Simulation summary

## orthorhombic Ho2SiO4Te in Pbcm
r²SCAN results
remark: 4f moments left out
total magnetic moment per atom: 0.00 μB/atom

## monoclinic Li17GdTa18CO35 in Cm
r²SCAN results
remark: the magnetic order is undecided
total magnetic moment per atom: 0.10 μB/atom

## orthorhombic La2BeO4 in Pnma
HSE results
total magnetic moment per atom: 0.00 μB/atom

## IrCuGa2 in Fm-3m
r²SCAN results
total magnetic moment per atom: 0.00 μB/atom

## tetragonal Cu4Ga4Si7P12S4 in P-4
HSE results
total magnetic moment per atom: 0.00 μB/atom

## tetragonal BeGa2SiAs4 in I-4
r²SCAN results
total magnetic moment per atom: 0.00 μB/atom

## SnGe2O6 in P42/mnm
r²SCAN+rVV10 results
total magnetic moment per atom: 0.00 μB/atom

## tetragonal SrPb4Bi5Cu5O10Se5 in P4/n
r²SCAN results
total magnetic moment per atom: 0.00 μB/atom

## Mg8ScZr7N16 in P-42m
r²SCAN results
total magnetic moment per atom: 0.00 μB/atom

## cubic lithium orthophosphate (Li3PO4) in P-43m
r²SCAN results
total magnetic moment per atom: 0.00 μB/atom

## rhombohedral RbCu4P2 in R-3m
r²SCAN results
total magnetic moment per atom: 0.00 μB/atom

## trigonal Tl2Zr6N5 in P-3m1
r²SCAN results
total magnetic moment per atom: 0.00 μB/atom

## trigonal Ba2As in P-3m1
r²SCAN+rVV10 results
total magnetic moment per atom: 0.00 μB/atom

## Mg11Al6Ti6O32 in R-3m
r²SCANh results
total magnetic moment per atom: 0.00 μB/atom

## tetragonal KTh2ONF4 in I-4m2
r²SCAN+rVV10 results
total magnetic moment per atom: 0.00 μB/atom

## orthorhombic Nb5Ga2Al15 in Cmmm
r²SCAN results
total magnetic moment per atom: 0.00 μB/atom